DFT results

formula & case & functional & remark & result \\
\hline
amorphous In-Ga-Zn oxide (In:Ga:Zn = 2:2:1) & In atom (bonded to 5 O at 2.06 to 2.23 Å), defect-free, quenched sample 4 & LAK on r2SCAN geometries & such values missed their lab check, which had only other elements; a learned potential made the glass; the sign means little, as η is near 1 & quadrupole coupling C_Q of ¹¹⁵In -151 MHz \\
amorphous In-Ga-Zn oxide (In:Ga:Zn = 2:1:3) & In atom (bonded to 6 O; 3.04 Å from the defect) at an O vacancy holding two H (charge 0; as two H on metals; the missing O was bonded to 1 In and 2 Zn; nearest metals Zn at 2.2 Å, In at 2.2 Å, Zn at 2.4 Å, In at 2.9 Å and Zn at 3.2 Å) & LAK on r2SCAN geometries & such values missed their lab check, which had only other elements; a learned potential made the glass & quadrupole coupling C_Q of ¹¹⁵In -246 MHz \\
amorphous InGaZnO4 of low density (4.75 g/cm³) & In atom (bonded to 5 O; to 6 O without the defect; 2.43 Å from the defect) at an O vacancy (charge +2; the missing O was bonded to 3 In and 1 Ga; nearest metals In at 2.0 Å, Ga at 2.2 Å, In at 2.4 Å, In at 2.8 Å and Zn at 3.5 Å) & HSE06 on r2SCAN geometries & such values missed their lab check, which had only other elements; a learned potential made the glass; the sign means little, as η is near 1 & quadrupole coupling C_Q of ¹¹⁵In 112 MHz \\
amorphous 3:1:2 indium-gallium-zinc oxide & In atom (bonded to 6 O at 2.04 to 2.60 Å), pristine, quenched model 3 & r2SCAN with semicore states & such values missed their lab check, which had only other elements; a learned potential made the glass & quadrupole coupling C_Q of ¹¹⁵In 228 MHz \\
amorphous 4:1:1 indium-gallium-zinc oxide & In atom (bonded to 6 O at 2.12 to 2.31 Å), pristine, quenched model 2 & HSE06 on r2SCAN geometries & such values missed their lab check, which had only other elements; a learned potential made the glass & quadrupole coupling C_Q of ¹¹⁵In -198 MHz \\
amorphous In-Ga-Zn oxide (In:Ga:Zn = 5:1:3) & In atom (neighbours O at 2.04, 2.07, 2.11, 2.17 and 2.56 Å; nearest metal Ga at 3.22 Å; 2.47 Å from the defect) at an O vacancy (charge +2; the missing O was bonded to 3 In; nearest metals In at 2.1 Å, In at 2.4 Å, In at 2.5 Å, Ga at 3.1 Å and Zn at 3.5 Å) & LAK on r2SCAN geometries & such values missed their lab check, which had only other elements; a learned potential made the glass & quadrupole coupling C_Q of ¹¹⁵In 297 MHz; field-gradient asymmetry η 0.30 \\
amorphous In-Ga-Zn oxide (In:Ga:Zn = 1:2:1) & In atom (bonded to 5 O; 3.91 Å from the defect) at an O vacancy (charge 0; the missing O was bonded to 3 Ga; nearest metals Ga at 1.6 Å, Ga at 1.8 Å, Ga at 2.4 Å, Zn at 2.7 Å and Ga at 3.5 Å) & HSE06 on r2SCAN geometries & such values missed their lab check, which had only other elements; a learned potential made the glass & quadrupole coupling C_Q of ¹¹⁵In 122 MHz \\
indium gallium oxide (amorphous, 1 In per 1 Ga) & In atom (bonded to 6 O; 3.15 Å from the defect) at interstitial H (charge -1; as a hydroxyl; nearest metals Ga at 2.4 Å, In at 2.6 Å, Ga at 2.9 Å, Ga at 3.0 Å and Ga at 3.1 Å) & LAK on r2SCAN geometries & such values missed their lab check, which had only other elements; a learned potential made the glass; metals trap two of the electrons, and in HSE06 such forms are almost never as stable as charge +1; includes a lasting rearrangement of the glass; the sign means little, as η is near 1 & quadrupole coupling C_Q of ¹¹⁵In -121 MHz \\
indium zinc oxide (amorphous, 5 In per 1 Zn) & In atom (bonded to 6 O; 2.62 Å from the defect) at interstitial H (charge -1; as H on metal; nearest metals In at 1.8 Å, In at 2.6 Å, In at 2.7 Å, In at 3.0 Å and In at 3.1 Å) & LAK on r2SCAN geometries & such values missed their lab check, which had only other elements; a learned potential made the glass; usually not the lowest form at this charge & quadrupole coupling C_Q of ¹¹⁵In -313 MHz \\
amorphous In-Ga-Zn oxide (In:Ga:Zn = 4:2:3) & In atom (bonded to 5 O; 3.78 Å from the defect) at an O vacancy holding one H (charge -1; as H on metal; the missing O was bonded to 1 In, 1 Ga and 2 Zn; nearest metals In at 1.4 Å, In at 2.1 Å, In at 2.1 Å, Zn at 3.0 Å and Ga at 3.4 Å) & HSE06 on r2SCAN geometries & such values missed their lab check, which had only other elements; a learned potential made the glass; metals trap two of the electrons, and in HSE06 such forms are almost never as stable as charge +1 & quadrupole coupling C_Q of ¹¹⁵In -195 MHz \\
amorphous In-Ga-Zn oxide (In:Ga:Zn = 3:2:1) & In atom (bonded to 5 O; 3.47 Å from the defect) at interstitial H (charge -1; as H on metal; nearest metals In at 1.9 Å, In at 1.9 Å, Zn at 2.7 Å, In at 3.2 Å and In at 3.3 Å) & LAK on r2SCAN geometries & such values missed their lab check, which had only other elements; a learned potential made the glass; usually not the lowest form at this charge & quadrupole coupling C_Q of ¹¹⁵In -311 MHz \\
indium zinc oxide (amorphous, 1 In per 1 Zn) & In atom (bonded to 5 O; 2.76 Å from the defect) at interstitial H (charge -1; as H on metal; nearest metals In at 1.7 Å, In at 1.9 Å, In at 2.7 Å, In at 2.8 Å and In at 3.4 Å) & HSE06 on r2SCAN geometries & such values missed their lab check, which had only other elements; a learned potential made the glass; usually not the lowest form at this charge & quadrupole coupling C_Q of ¹¹⁵In -147 MHz \\
amorphous 2:1:2 indium-gallium-zinc oxide & In atom (bonded to 5 O at 2.11 to 2.38 Å), pristine, quenched model 4 & DFT (r2SCAN) & such values missed their lab check, which had only other elements; a learned potential made the glass & quadrupole coupling C_Q of ¹¹⁵In -210 MHz; field-gradient asymmetry η 0.72 \\
amorphous 1:4:1 indium-gallium-zinc oxide & In atom (with a share of the trapped electrons; neighbours O at 2.13, 2.25, 2.43 and 2.45 Å; nearest metal Zn at 2.62 Å; 3.02 Å from the defect) at interstitial H (charge -1; as a hydroxyl; nearest metals Ga at 2.4 Å, Zn at 2.5 Å, Zn at 2.5 Å, Ga at 2.8 Å and In at 3.0 Å) & DFT (r2SCAN) & such values missed their lab check, which had only other elements; a learned potential made the glass; it may ionize in a larger cell; metals trap two of the electrons, and in HSE06 such forms are almost never as stable as charge +1 & quadrupole coupling C_Q of ¹¹⁵In -359 MHz; field-gradient asymmetry η 0.32 \\
amorphous In2O3 & In atom (bonded to 5 O and 1 H; to 6 O without the defect; 1.91 Å from the defect) at an O vacancy holding one H (charge +1; as H on metal; the missing O was bonded to 3 In; nearest metals In at 1.9 Å, In at 2.0 Å, In at 2.9 Å, In at 3.6 Å and In at 3.7 Å) & HSE06 on r2SCAN geometries & such values missed their lab check, which had only other elements; a learned potential made the glass & quadrupole coupling C_Q of ¹¹⁵In 156 MHz \\
amorphous 2:1:1 indium-gallium-zinc oxide & In atom (bonded to 6 O at 2.13 to 2.32 Å), pristine, quenched model 6 & LAK on r2SCAN geometries & such values missed their lab check, which had only other elements; a learned potential made the glass & quadrupole coupling C_Q of ¹¹⁵In 146 MHz \\
amorphous 1:3:6 indium-gallium-zinc oxide & In atom (neighbours O at 2.06, 2.12, 2.14, 2.14 and 2.19 Å; nearest metal Zn at 3.13 Å; 2.67 Å from the defect) at an O vacancy (charge +2; the missing O was bonded to 2 In, 1 Ga and 1 Zn; nearest metals In at 2.0 Å, Zn at 2.2 Å, Ga at 2.3 Å, In at 2.7 Å and Zn at 3.3 Å) & LAK on r2SCAN geometries & such values missed their lab check, which had only other elements; a learned potential made the glass; includes a lasting rearrangement of the glass; the sign means little, as η is near 1 & quadrupole coupling C_Q of ¹¹⁵In -242 MHz; field-gradient asymmetry η 0.93 \\
amorphous 5:1:6 indium-gallium-zinc oxide & In atom (bonded to 6 O at 2.08 to 2.46 Å), pristine, quenched model 4 & HSE06 on r2SCAN geometries & such values missed their lab check, which had only other elements; a learned potential made the glass & quadrupole coupling C_Q of ¹¹⁵In -172 MHz \\
indium gallium oxide (amorphous, 3 In per 1 Ga) & In atom (neighbours O at 2.10, 2.10, 2.12, 2.17 and 2.21 Å; nearest metal In at 3.17 Å; 2.52 Å from the defect) at an O vacancy (charge +2; the missing O was bonded to 3 In and 1 Ga; nearest metals Ga at 1.9 Å, In at 2.3 Å, In at 2.5 Å, In at 2.5 Å and In at 3.4 Å) & DFT (r2SCAN) & such values missed their lab check, which had only other elements; a learned potential made the glass; includes a lasting rearrangement of the glass & quadrupole coupling C_Q of ¹¹⁵In 304 MHz; field-gradient asymmetry η 0.46 \\
amorphous 1:1:2 indium-gallium-zinc oxide & In atom (bonded to 5 O and 1 H; to 6 O without the defect; 2.02 Å from the defect) at an O vacancy holding one H (charge -1; as H on metal; the missing O was bonded to 2 In and 2 Zn; nearest metals In at 1.7 Å, Zn at 1.9 Å, Zn at 2.0 Å, Zn at 2.6 Å and Zn at 3.3 Å) & LAK on r2SCAN geometries & such values missed their lab check, which had only other elements; a learned potential made the glass; it may ionize in a larger cell; metals trap two of the electrons, and in HSE06 such forms are almost never as stable as charge +1; includes a lasting rearrangement of the glass & quadrupole coupling C_Q of ¹¹⁵In 198 MHz \\
amorphous 1:1:4 indium-gallium-zinc oxide & In atom (bonded to 6 O at 2.15 to 2.63 Å), pristine, quenched model 2 & r2SCAN with semicore states & such values missed their lab check, which had only other elements; a learned potential made the glass & quadrupole coupling C_Q of ¹¹⁵In 62 MHz \\
amorphous In-Ga-Zn oxide (In:Ga:Zn = 3:1:1) & In atom (bonded to 5 O; 3.99 Å from the defect) at an O vacancy (charge 0; the missing O was bonded to 3 In; nearest metals In at 1.7 Å, In at 2.0 Å, In at 2.6 Å, Zn at 3.3 Å and In at 3.6 Å) & DFT (r2SCAN) & such values missed their lab check, which had only other elements; a learned potential made the glass & quadrupole coupling C_Q of ¹¹⁵In 214 MHz; field-gradient asymmetry η 0.39 \\
indium gallium oxide (amorphous, 1 In per 2 Ga) & In atom (bonded to 5 O at 2.07 to 2.25 Å), pristine, quenched model 2 & DFT (r2SCAN) & such values missed their lab check, which had only other elements; a learned potential made the glass & quadrupole coupling C_Q of ¹¹⁵In -263 MHz; field-gradient asymmetry η 0.58 \\
amorphous In-Ga-Zn oxide (In:Ga:Zn = 2:3:1) & In atom (with a share of the trapped electrons; neighbours O at 2.19, 2.21, 2.22 and 2.33 Å; nearest metal In at 3.25 Å; 2.2 Å from the defect) at an O vacancy (charge 0; the missing O was bonded to 2 In and 1 Ga; nearest metals In at 2.2 Å, In at 2.3 Å, Ga at 2.9 Å, In at 3.0 Å and Zn at 3.4 Å) & HSE06 on r2SCAN geometries & such values missed their lab check, which had only other elements; a learned potential made the glass; it may ionize in a larger cell & quadrupole coupling C_Q of ¹¹⁵In 105 MHz; field-gradient asymmetry η 0.43 \\